{"formula": "TbB12", "sg": "Fm-3m", "xc": "r²SCAN", "modulus of rigidity [GPa]": 212.8, "Young's modulus [GPa]": 485}
{"formula": "KTlGa2Te3", "sg": "C2/m", "case": "(021) surface", "xc": "r²SCAN+rVV10", "surface energy [J m-2]": 0.4}
{"formula": "MgNi", "sg": "Pm-3m", "xc": "r²SCAN", "α_V/3 at 300 K (r2SCAN, full QHA) [10⁻⁶/K]": 16.2, "fraction of the positive contribution to thermal expansion canceled by modes with negative Grüneisen parameters at 300 K (r2SCAN) [%]": 0.00}
{"formula": "Mg6Pd3Sn", "sg": "P4/mmm", "xc": "r²SCAN", "r2SCAN square-wire resistivity ρ (w = 8 nm, T = 300 K) [micro-ohm cm]": 17.2}
{"formula": "Cu2SnSiSe4", "sg": "P3121", "xc": "r²SCANh", "calculated smallest direct gap [eV]": 2.11, "calculated E_gap with SO coupling [eV]": 1.68, "volumetric mass density [g cm⁻³]": 5.19, "E_hull (compound itself excluded from the hull) [meV per atom]": 44}
{"formula": "ZrNb2C3", "sg": "C2/m", "xc": "r²SCAN", "volumetric mass density [g cm⁻³]": 7.35, "E_hull (compound itself excluded from the hull) [meV per atom]": 8, "cohesive energy E_c [eV atom⁻¹]": 7.67, "DOS at E_F [per eV per atom]": 0.29}
{"formula": "lutetium(III) oxide (Lu2O3)", "sg": "Immm", "xc": "PBE0", "total magnetic moment per atom [μ_B/atom]": 0.0}
{"formula": "CdSb2", "sg": "I4_122", "case": "(1 1 0) facet", "xc": "r²SCAN+rVV10", "remark": "may be polar", "surface energy [J m-2]": 0.7}